r²SCAN+U+rVV10 gives vanadyl molybdate [P4/n] an electron mass (in the ab plane) of 1.7 m_e and an electron mass (along c) of 2.0 m_e.